low quartz (silicon(IV) oxide), pair made of Mg replacing Si and the Na interstitial (Mg_Si–Na_i), charge 0, spin 1/2, about C1 symmetry, nucleus: O with 1 Si at 1.61 Å, 1 Mg at 1.92 Å and 1 Na at 2.43 Å, 2.34 Å from the atom with the most spin; DD-PBE0 on HSE06 geometries; isotropic ¹⁷O hyperfine coupling a: -64.1 MHz; axial ¹⁷O hyperfine coupling b (A∥ = a + 2b): -67.8 MHz; quadrupole coupling eQVzz/h of ¹⁷O: -6.27 MHz; net spin on the atom (in its Voronoi cell): 0.411 electrons
monoclinic hafnium(IV) oxide, Ag interstitial (Ag_i), charge +2, spin 1/2, about Ci symmetry, nucleus: O with 1 Ag at 2.07 Å and 3 Hf at 2.17 to 2.20 Å, 2.07 Å from the atom with the most spin, mean of 2 alike; HSE; isotropic ¹⁷O hyperfine coupling a: -39.2 MHz; axial ¹⁷O hyperfine coupling b (A∥ = a + 2b): -25.5 MHz; quadrupole coupling eQVzz/h of ¹⁷O: -4.30 MHz; field-gradient asymmetry η: 0.66; net spin on the atom (in its Voronoi cell): 0.146 electrons; net s spin on the atom (in its PAW sphere): 0.006 electrons
HfSiO4 [I41/amd], vanadium (V, which isn't a vacancy) on Hf's site, charge 0, spin 1/2, about D2d symmetry, nucleus: O with 1 Si at 1.62 Å and 2 Hf at 2.12 to 2.26 Å, 4.04 Å from the atom with the most spin, mean of 8 alike; HSE; isotropic ¹⁷O hyperfine coupling a: -0.24 MHz; axial ¹⁷O hyperfine coupling b (A∥ = a + 2b): -0.24 MHz; net spin on the atom (in its Voronoi cell): 0.001 electrons
anatase titanium(IV) oxide, Cr replacing Ti (Cr_Ti), charge -1, spin 3/2, about D2d symmetry, nucleus: O with 2 Ti at 1.90 to 1.91 Å and 1 Cr at 1.98 Å, 1.98 Å from the atom with the most spin, mean of 2 alike; r2SCAN on HSE06 geometries (remark: in a test radical the isotropic part was over 25% off the all-electron value); isotropic ¹⁷O hyperfine coupling a: 0.07 MHz; axial ¹⁷O hyperfine coupling b (A∥ = a + 2b): 1.04 MHz
sapphire (aluminum(III) oxide), Ru replacing Al (Ru_Al), charge +2, spin 3/2, about C3 symmetry, nucleus: O with 3 Al at 1.91 to 2.08 Å and 1 Ru at 1.96 Å, 1.96 Å from the atom with the most spin, mean of 3 alike; HSE; isotropic ¹⁷O hyperfine coupling a: -1.88 MHz; axial ¹⁷O hyperfine coupling b (A∥ = a + 2b): 2.73 MHz; quadrupole coupling eQVzz/h of ¹⁷O: -3.60 MHz; field-gradient asymmetry η: 0.84; net spin on the atom (in its Voronoi cell): 0.070 electrons; net s spin on the atom (in its PAW sphere): 0.001 electrons
tetragonal SrTiO3 [I4/mcm], W on Ti's site, charge +1, spin 1/2, about C1 symmetry, nucleus: O with 1 W at 1.94 Å, 1 Ti at 2.01 Å and 2 Sr at 2.72 to 2.74 Å, 1.94 Å from the atom with the most spin; PBEsol on HSE06 geometries (remark: some of the distortion may be the host's own); isotropic ¹⁷O hyperfine coupling a: 1.88 MHz; axial ¹⁷O hyperfine coupling b (A∥ = a + 2b): -2.10 MHz; quadrupole coupling eQVzz/h of ¹⁷O: -1.00 MHz; net spin on the atom (in its Voronoi cell): 0.022 electrons
rutile GeO2 [P42/mnm], Cd on Ge's site, charge -1, spin 1/2, about D2h symmetry, nucleus: O with 2 Ge at 1.79 Å and 1 Cd at 2.11 Å, 2.11 Å from the atom with the most spin, mean of 2 alike; r2SCAN on HSE06 geometries (remark: in a test radical the isotropic part was over 25% off the all-electron value); isotropic ¹⁷O hyperfine coupling a: 6.88 MHz; axial ¹⁷O hyperfine coupling b (A∥ = a + 2b): -0.04 MHz
wurtzite aluminium nitride [P6_3mc, #186], pair made of O replacing N and Si replacing Al (O_N–Si_Al), charge -1, spin 1/2, about Cs symmetry, nucleus: O with 3 Al at 1.75 to 1.82 Å, part of the defect, 2.73 Å from the atom with the most spin; HSE; isotropic ¹⁷O hyperfine coupling a: 6.72 MHz; axial ¹⁷O hyperfine coupling b (A∥ = a + 2b): -3.89 MHz; quadrupole coupling eQVzz/h of ¹⁷O: 3.78 MHz; field-gradient asymmetry η: 0.33; net spin on the atom (in its Voronoi cell): 0.021 electrons; net s spin on the atom (in its PAW sphere): -0.001 electrons
C-type yttrium sesquioxide, pair made of Ca replacing Y and Zr replacing Y (Ca_Y–Zr_Y), charge +1, spin 1/2, on the Y site with 6 O at a mean 2.28 Å and the Y site with 6 O at a mean 2.28 Å, about C1 symmetry, nucleus: O with 4 Y at 2.22 to 2.37 Å, 2.98 Å from the atom with the most spin; DD-PBE0 on HSE06 geometries; isotropic ¹⁷O hyperfine coupling a: -6.99 MHz; axial ¹⁷O hyperfine coupling b (A∥ = a + 2b): -6.98 MHz; quadrupole coupling eQVzz/h of ¹⁷O: 1.03 MHz; net spin on the atom (in its Voronoi cell): 0.038 electrons
monoclinic zirconium(IV) oxide [P2_1/c, #14], Y replacing Zr (Y_Zr), charge +1, spin 1, about C1 symmetry, nucleus: O with 3 Zr at 2.07 to 2.17 Å, 2.66 Å from the atom with the most spin; DD-PBE0 on HSE06 geometries (remark: a lower, rearranged state exists); isotropic ¹⁷O hyperfine coupling a: -4.68 MHz; axial ¹⁷O hyperfine coupling b (A∥ = a + 2b): -5.54 MHz; quadrupole coupling eQVzz/h of ¹⁷O: 0.90 MHz; net spin on the atom (in its Voronoi cell): 0.065 electrons
wurtzite zinc monoxide, pair made of Cu replacing Zn and In replacing Zn (Cu_Zn–In_Zn), charge +1, spin 1/2, about C1 symmetry, nucleus: O with 1 Cu at 1.91 Å and 3 Zn at 1.96 to 1.99 Å, 1.91 Å from the atom with the most spin; HSE; isotropic ¹⁷O hyperfine coupling a: -12.1 MHz; axial ¹⁷O hyperfine coupling b (A∥ = a + 2b): -9.37 MHz; quadrupole coupling eQVzz/h of ¹⁷O: -0.84 MHz; field-gradient asymmetry η: 0.61; net spin on the atom (in its Voronoi cell): 0.049 electrons; net s spin on the atom (in its PAW sphere): 0.002 electrons
rutile tin(IV) oxide, Ni replacing Sn (Ni_Sn), charge -1, spin 3/2, about D2h symmetry, nucleus: O with 3 Sn at 2.06 to 2.07 Å, 4.65 Å from the atom with the most spin, mean of 2 alike; HSE (remark: the ground state is unsure); isotropic ¹⁷O hyperfine coupling a: -1.95 MHz; axial ¹⁷O hyperfine coupling b (A∥ = a + 2b): -0.55 MHz; quadrupole coupling eQVzz/h of ¹⁷O: 6.67 MHz; field-gradient asymmetry η: 0.21; net spin on the atom (in its Voronoi cell): 0.008 electrons; net s spin on the atom (in its PAW sphere): 0.001 electrons
ordered Hf0.5Zr0.5O2 [Pc, #7], pair made of Ga replacing Hf and N replacing O (Ga_Hf–N_O), polar orthorhombic phase, Hf and Zr in alternate (001) planes, charge +3, spin 1/2, on the O site with 1 Hf and 2 Zr at a mean 2.11 Å, about C1 symmetry, nucleus: O with 1 Ga at 1.88 Å, 2 Zr at 2.17 to 2.27 Å and 1 Hf at 2.25 Å, 2.83 Å from the atom with the most spin; DD-PBE0 on HSE06 geometries; isotropic ¹⁷O hyperfine coupling a: -2.44 MHz; axial ¹⁷O hyperfine coupling b (A∥ = a + 2b): -2.18 MHz; quadrupole coupling eQVzz/h of ¹⁷O: -2.23 MHz; net spin on the atom (in its Voronoi cell): 0.012 electrons
periclase (magnesium monoxide), pair made of Ti replacing Mg and a vacant Mg site (Ti_Mg–Vac_Mg), charge -1, spin 1/2, about Cs symmetry, nucleus: O with 1 Ti at 1.95 Å and 4 Mg at 2.01 to 2.15 Å, 1.95 Å from the atom with the most spin; HSE; isotropic ¹⁷O hyperfine coupling a: 3.32 MHz; axial ¹⁷O hyperfine coupling b (A∥ = a + 2b): -0.93 MHz; quadrupole coupling eQVzz/h of ¹⁷O: 1.43 MHz; field-gradient asymmetry η: 0.04; net spin on the atom (in its Voronoi cell): -0.002 electrons; net s spin on the atom (in its PAW sphere): -0.001 electrons
β-gallium sesquioxide [C2/m, #12], pair made of Ca replacing Ga and Fe replacing Ga (Ca_Ga–Fe_Ga), charge -1, spin 5/2, on the Ga site with 6 O at a mean 2.00 Å and the Ga site with 6 O at a mean 2.00 Å, about C1 symmetry, nucleus: O with 1 Ga at 1.80 Å, 1 Fe at 1.88 Å and 1 Ca at 2.21 Å, 1.88 Å from the atom with the most spin; DD-PBE0 on HSE06 geometries; isotropic ¹⁷O hyperfine coupling a: -15.5 MHz; axial ¹⁷O hyperfine coupling b (A∥ = a + 2b): -1.96 MHz; quadrupole coupling eQVzz/h of ¹⁷O: -4.43 MHz; net spin on the atom (in its Voronoi cell): 0.186 electrons